Simulation summary

Within r2SCAN meta-GGA, a single F atom inserted into amorphous Mo2C (in one cell, at the most stable site, with nearby atoms Mo 2.15, Mo 2.16, Mo 2.37 Å away, without zero-point energy) (remark: not checked against measurements; a site's energy may be too low, if the glass itself settled; a most stable site has a host atom moved to another place, and a lower one may have been missed; a learned potential made the glass) is found to have a solution energy at the most stable site (per atom, from F2 gas) of -2.35 eV. Within transition-state theory on rev-vdW-DF2//r²SCAN+rVV10, the reaction Si2H6(g) + H* → Si2H5* + H2(g) (exchange with a surface group; the molecule's Si atom gives one of its own H atoms to the leaving group, and takes the surface's) at a surface Si atom that is rebonded to a step on hydrogen-covered silicon (001)-2×1 surface containing rebonded SB steps (4.73 nm² cell) (remark: not checked against measurements) is found to have a log10 of the rate of crossing the barrier in s⁻¹ (from the gas at 1 Torr, per free site, 400 °C) of -9.0, a log10 of the rate of crossing the barrier in s⁻¹ (from the gas at 1 Torr, per free site, 600 °C) of -6.0, a log10 of the rate of crossing the barrier in s⁻¹ (from the gas at 1 Torr, per free site, 800 °C) of -4.1, a log10 of the rate of crossing the barrier in s⁻¹ (from the gas at 1 Torr, per free site, 1000 °C) of -2.7, a log10 of the rate constant of crossing the barrier in s⁻¹ (from the adsorbed state, 400 °C) of -1.1 and a log10 of the rate constant of crossing the barrier in s⁻¹ (from the adsorbed state, 600 °C) of 2.3. Within PBE0-D3(BJ)//ωB97X-D3(BJ), gaseous Co(C2H4)2 (name: bis(ethylene)cobalt) (remark: not checked against measurements; the double hybrid and the other functionals disagree) is found to have a vertical ionization energy of 6.10 eV and an adiabatic ionization energy of 5.93 eV. Within r²SCAN ΔSCF on r²SCAN+rVV10 geometries, a C atom (in a molecule with no bond to the surface; bonded to N and 2 C) of intact adsorbed aniline on SiO2 (amorphous, Si-CH3 coverage 4.1 nm⁻²) (coverage 0.69 per nm²) (remark: its lab check passed, but had no case like this; one small patch, and a learned potential made the glass) is found to have a core-level C 1s binding energy (from the vacuum level of the adsorbate-free surface, calibrated to one measured line) of 290.10 eV. Pd on C's site in 4H-SiC (space group P63mc) (4H polytype, hexagonal (h) C site, charge +2, no free-carrier scattering, 1e20 defects/cm³) was studied in PBEsol (partly with r²SCAN force constants) + T-matrix and Boltzmann transport (remark: the same calculation in r2SCAN missed its lab check on dopants that give free carriers; the defect's scattering is probably a little low; from a small supercell, whose images affect the defect strongly), where its lattice thermal conductivity at 300 K (perpendicular to c) equals 154 W/(m K) and its lattice thermal conductivity at 300 K (along c) equals 140 W/(m K). the loss of Cl⁻ from Si3Cl8 on gas-phase electron attachment to leave neutral SiCl3SiClSiCl3 (parent molecule: octachlorotrisilane) was studied in PBE0-D3(BJ)//ωB97X-D3(BJ) (remark: not checked against measurements), where its thermochemical threshold energy at 0 K equals 0.86 eV. Within r²SCAN with half a core hole, an O atom (neighbours Ga at 1.90 Å (which has 4 O), Ga at 1.92 Å (5 O), In at 2.07 Å (5 O)) in indium gallium oxide (amorphous, 1 In per 1 Ga) (defect-free, quenched sample 1, 1 eV broadening, energy scale calibrated to ZnO's measured peak) (remark: such values missed their lab check; a learned potential made the glass) is found to have an onset of the O K-edge absorption (where the cross-section reaches 0.25 Mb) of 531.73 eV, a centroid of the O K-edge absorption (over 528 to 548 eV) of 539.10 eV, a peak energy of the O K-edge absorption (1st of 4 peaks) of 535.0 eV, a peak energy of the O K-edge absorption (2nd of 4 peaks) of 538.4 eV, a peak energy of the O K-edge absorption (3rd of 4 peaks) of 540.9 eV and a peak energy of the O K-edge absorption (4th of 4 peaks) of 544.4 eV. N(CH3)3/Mo(110) was studied in r²SCAN+rVV10//rev-vdW-DF2 (remark: the same calculation in rev-vdW-DF2 missed its lab check on binding energies), where its harmonic free energy of adsorption at 10 Pa (200 °C) equals -0.09 eV, its harmonic free energy of adsorption at 10 Pa (300 °C) equals 0.16 eV and its harmonic free energy of adsorption at 10 Pa (400 °C) equals 0.41 eV. Within r²SCAN+rVV10, the reaction Mo(cht)(CO)3 → C10H7MoO3* + H* (by C-H scission; Mo(cht)(CO)3 = tricarbonyl(cycloheptatriene)molybdenum) at a full inhibitor layer of acetylacetone (enol) (bound by Hacac → C5H7O2* + ½ H2; 2.7 per nm²) on clean W(110) (1.48 nm² cell) (remark: not checked against measurements) is found to have a transition-state energy (relative to the separated reactants) of 2.28 eV, an activation barrier (from the adsorbed state) of 2.94 eV and a shift of the transition-state energy by the inhibitor (inhibited less uninhibited surface, each at its best site) of 8.40 eV. A freestanding (100) thin film (t = 0.61 nm) of cubic Al3Sc (space group Pm-3m, cubic) (3 atomic layers, both faces Al-terminated, with 6 N atoms/nm² adsorbed in an ordered layer on the top face, 300 K, current along [011]) was studied in PBEsol on rescaled r²SCAN geometries (remark: not checked against measurements), where its ballistic conductance per width equals 2.67 G₀/nm, its ballistic conductance per cross-sectional area equals 0.339 ×10¹⁵ S/m², its ratio to the bulk's ballistic conductance per area equals 0.588, its ratio to the bulk's conductivity (at the same constant relaxation time) equals 0.360 and its ratio to the clean film's ballistic conductance (along the same crystal direction) equals 0.480. A Ga atom (bonded to 3 N at 1.90 to 1.93 Å; 1.9 Å from the defect's centre; 0.8 Å into the GaN from the interface at the Ga face (0001) of GaN) at an N vacancy (charge +1; 1.4 Å into the GaN from the interface at the Ga face (0001) of GaN) in a stack of Si3N4/GaN (polar faces) was studied in HSE06 ΔSCF (remark: atoms' shifts narrowly missed their lab check; one small model of the interface), where its core-level Ga 2p binding-energy shift (relative to the mean line inside the GaN without the defect) equals 0.61 eV. Within harmonic transition-state theory on rev-vdW-DF2, CH2NH2* → CH2* + NH2* on Al-terminated γ-TiAl(110) (remark: this method missed its lab check on barriers) is found to have a log10 of the forward rate constant in s⁻¹ (200 °C) of 5.8, a log10 of the forward rate constant in s⁻¹ (300 °C) of 7.1, a log10 of the forward rate constant in s⁻¹ (400 °C) of 8.1 and a log10 of the backward rate constant in s⁻¹ (300 °C, per site at unit coverages) of -3.8. Within ωB97X-D3(BJ), gaseous hfac⁻ (singlet, anion of: the neutral radical of the hexafluoroacetylacetonato ligand) is found to have a zero-point energy of 1.758 eV. Within r²SCAN-D4/SMD//B3LYP-D4, the aqueous oxidation of the Si-Si bond of Si(OH)3-SiH3 (a cluster model of silicon) by HO2⁻ (6 further explicit waters, etchant at 1 mol/L, multistep oxidation) (remark: this method missed its lab check) is found to have a Gibbs energy barrier at 25 °C (largest rise from the reactants or any minimum reached first) of 33.6 kJ/mol and a log10 of the Eyring rate per bond in s⁻¹ (25 °C, 1 mol/L of etchant) of 6.9. Within ωB97M-V//ωB97X-D3(BJ), gaseous GeClI (name: chloroiodogermylene) is found to have a I 5p share of the orbital emptied by vertical ionization of 68 %, a Ge 4s share of the orbital emptied by vertical ionization of 11 %, a Ge 4p share of the orbital emptied by vertical ionization of 10 %, a Cl 3p share of the orbital emptied by vertical ionization of 9 % and a root-mean-square radius of the orbital emptied by vertical ionization of 2.1 Å. Within HSE06 on r²SCAN geometries, an O atom (bonded to 2 In and 2 Zn at 1.95 to 2.26 Å) in indium zinc oxide (amorphous, 5 In per 1 Zn) (defect-free, quenched sample 1) (remark: such values missed their lab check; a learned potential made the glass) is found to have a quadrupole coupling C_Q of ¹⁷O of 3.34 MHz.